{"compound": "RbNiNpSe3", "space_group": "P2_1/m", "method": "r²SCAN+rVV10", "number of electrons in occupied 4p states per Rb atom": 6.0, "occupied Rb 4p band center relative to the Fermi level [eV]": -11.28, "number of electrons in occupied 3d states per Ni atom": 8.7, "occupied Ni 3d band center relative to the Fermi level [eV]": -2.17, "number of electrons in occupied 6d states per Np atom": 2.2, "number of electrons in occupied 5f states per Np atom": 4.1}
{"compound": "ScCo6Ga6", "space_group": "Immm", "method": "r2SCAN", "number of electrons in occupied 3d states per Sc atom": 2.0, "occupied Sc 3d band center relative to the Fermi level [eV]": -2.30, "number of electrons in occupied 3d states per Co atom": 7.8, "occupied Co 3d band center relative to the Fermi level [eV]": -2.74, "number of electrons in occupied 4s states per Ga atom": 1.2, "occupied Ga 4s band center relative to the Fermi level [eV]": -6.93}
{"compound": "YScSb", "space_group": "I4/mmm", "method": "r²SCAN+rVV10", "number of electrons in occupied 4d states per Y atom": 2.2, "occupied Y 4d band center relative to the Fermi level [eV]": -2.07, "number of electrons in occupied 3d states per Sc atom": 1.9, "occupied Sc 3d band center relative to the Fermi level [eV]": -1.35, "number of electrons in occupied 5s states per Sb atom": 1.5, "occupied Sb 5s band center relative to the Fermi level [eV]": -10.08}
{"compound": "CH7N5O3", "space_group": "P-1", "method": "r²SCAN+rVV10", "number of electrons in occupied 2p states per C atom": 1.8, "barycentre of the filled part of the C 2p band referenced to the valence band edge Ev [eV]": -6.06, "number of electrons in occupied 1s states per H atom": 0.5, "barycentre of the filled part of the H 1s band referenced to the valence band edge Ev [eV]": -7.26, "number of electrons in occupied 2p states per O atom": 4.5, "barycentre of the filled part of the O 2p band referenced to the valence band edge Ev [eV]": -2.96}
{"compound": "CoNi2", "space_group": "C2/c", "method": "r2SCAN", "number of electrons in occupied 3d states per Co atom": 7.7, "occupied Co 3d band center relative to the Fermi level [eV]": -3.05, "number of electrons in occupied 3d states per Ni atom": 8.8, "occupied Ni 3d band center relative to the Fermi level [eV]": -2.42}
{"compound": "Y5Tl3", "space_group": "P6_3/mcm", "method": "r2SCAN", "number of electrons in occupied 4d states per Y atom": 1.9, "occupied Y 4d band center relative to the Fermi level [eV]": -1.22, "number of electrons in occupied 6s states per Tl atom": 1.3, "occupied Tl 6s band center relative to the Fermi level [eV]": -6.65, "number of electrons in occupied 6p states per Tl atom": 2.6, "occupied Tl 6p band center relative to the Fermi level [eV]": -1.28}
{"compound": "BaAg3In4", "space_group": "P4/mmm", "method": "r2SCAN", "number of electrons in occupied 5p states per Ba atom": 6.0, "occupied Ba 5p band center relative to the Fermi level [eV]": -13.86, "number of electrons in occupied 4d states per Ag atom": 9.8, "occupied Ag 4d band center relative to the Fermi level [eV]": -5.13, "number of electrons in occupied 5s states per In atom": 1.3, "occupied In 5s band center relative to the Fermi level [eV]": -5.24}
{"compound": "C12H14N2O", "space_group": "P2_1", "method": "r²SCAN+rVV10", "number of electrons in occupied 2p states per C atom": 2.9, "barycentre of the filled part of the C 2p band referenced to the valence band edge Ev [eV]": -4.58, "number of electrons in occupied 1s states per H atom": 0.7, "barycentre of the filled part of the H 1s band referenced to the valence band edge Ev [eV]": -5.62, "number of electrons in occupied 2p states per O atom": 4.8, "barycentre of the filled part of the O 2p band referenced to the valence band edge Ev [eV]": -3.26}
{"compound": "Ba3BiSb2O9", "space_group": "P-3m1", "method": "r2SCAN", "number of electrons in occupied 5p states per Ba atom": 5.9, "occupied Ba 5p band center relative to the Fermi level [eV]": -13.88, "number of electrons in occupied 6s states per Bi atom": 1.7, "occupied Bi 6s band center relative to the Fermi level [eV]": -9.84, "number of electrons in occupied 6p states per Bi atom": 1.2, "occupied Bi 6p band center relative to the Fermi level [eV]": -6.56}
{"compound": "Y2Zr3Sn4", "space_group": "P2_1/c", "method": "r2SCAN", "number of electrons in occupied 5p states per Sn atom": 3.0, "occupied Sn 5p band center relative to the Fermi level [eV]": -2.45}
{"compound": "SrLaRh4", "space_group": "F-43m", "method": "r2SCAN", "number of electrons in occupied 5d states per La atom": 2.3, "occupied La 5d band center relative to the Fermi level [eV]": -2.30, "number of electrons in occupied 4f states per La atom": 0.2, "occupied La 4f band center relative to the Fermi level [eV]": -1.54, "number of electrons in occupied 4d states per Rh atom": 8.4, "occupied Rh 4d band center relative to the Fermi level [eV]": -2.06}
{"compound": "BaFeRuO6", "space_group": "P312", "method": "r²SCAN+U", "number of electrons in occupied 2p states per O atom": 4.9, "occupied O 2p band center relative to the Fermi level [eV]": -3.06}